Calculated properties

the reaction AlH(N(CH3)3)* → Al(N(CH3)3)* + H* on Al-terminated NiAl(100)
functional: rev-vdW-DF2
remark: this method missed its lab check
activation barrier from the adsorbed reactant: 0.30 eV

AlHCl2* → AlHCl* + Cl* step on Al-terminated D0₂₃-ZrAl3(110)
functional: rev-vdW-DF2
remark: this method missed its lab check
activation barrier from the adsorbed reactant: 0.29 eV
energy of the transition state relative to the gas-phase reactant: -1.87 eV

scission of surface-bound SiClCH3 into surface-bound CH3 and SiCl on the Co/Si termination of CoSi2(110)
functional: rev-vdW-DF2
remark: this method missed its lab check
activation barrier from the adsorbed reactant: 0.93 eV

the reaction SiClF3* → SiF3* + Cl* on Si/Ti-terminated Ti5Si3(0001)
functional: RPBE//rev-vdW-DF2
remark: the program warned about an electronic state
activation barrier from the adsorbed reactant: 0.32 eV
energy of the transition state relative to the gas-phase reactant: -0.48 eV

Hf(NH3)Br2(ads) → Hf(NH3)Br(ads) + Br(ads) on HfN(100) with mixed Hf/N termination
functional: RPBE//rev-vdW-DF2
activation barrier from the adsorbed reactant: 0.65 eV

the reaction BH* → B* + H* on Rh(100)
functional: r2SCAN+rVV10//rev-vdW-DF2
remark: the same calculation in rev-vdW-DF2 missed its lab check; the saddle is mainly another motion than the bond's breaking
activation barrier from the adsorbed reactant: 0.00 eV

SiH3N(CH3)2* splitting into N(CH3)2* and SiH3* on the (112) facet of tetragonal WSi2, Si-terminated, with 4.8 CH3 per nm² preadsorbed, supercell area of 1.24 nm²
functional: RPBE//rev-vdW-DF2
remark: the layer rearranges into a higher form than its reference, and a lower one may exist; the reactant is unbound in this method, so this means little
activation barrier from the adsorbed reactant: 2.33 eV

reaction Ti(N(CH3)2)2Cl2* → Ti(CH3NCH2)(N(CH3)2)Cl2* + H* on Si-terminated C54-TiSi2(111) precovered with 7.3 CH3 per nm², supercell area of 1.36 nm²
functional: rev-vdW-DF2
remark: this method missed its lab check on clean surfaces' barriers; the surface itself rearranges; the layer rearranges into a lower form than its reference; an adsorbed state may be short-lived; the layer has a lower arrangement that the search missed; counts from the reactant's rearranged layer; may include a further rebuilding of the surface
activation barrier from the adsorbed reactant: 1.49 eV

the reaction Rh(CH2CHCH2)(CO)2* → Rh(CO)2* + CH2CHCH2* on Si-terminated MnP-type RhSi(011) (axes b < a < c) precovered with 20.2 Rh per nm², 1.58 nm² cell
functional: r2SCAN+rVV10//rev-vdW-DF2
remark: the same calculation in rev-vdW-DF2 missed its lab check on clean surfaces' barriers; an adsorbed state may be short-lived; it may split as it lands; the surface itself rearranges
activation barrier from the adsorbed reactant: 0.24 eV

elementary step BHI2* + * → BHI* + I* on Mo(111)
functional: RPBE//rev-vdW-DF2
remark: the saddle is mainly another motion than the bond's breaking; a reactant or product has no intact minimum; further bonds break past the saddle
activation barrier from the adsorbed reactant: 0.04 eV
energy of the transition state relative to the gas-phase reactant: -0.23 eV

elementary step CH3CH2CH2* + * → CH3CHCH2* + H* on Ni2Al3(10-11) with Al termination
functional: RPBE//rev-vdW-DF2
activation barrier from the adsorbed reactant: 1.15 eV

the reaction CCHCHCHO* → CCHCHCO* + H* on Pt(111)
functional: rev-vdW-DF2
remark: this method missed its lab check
activation barrier from the adsorbed reactant: 0.45 eV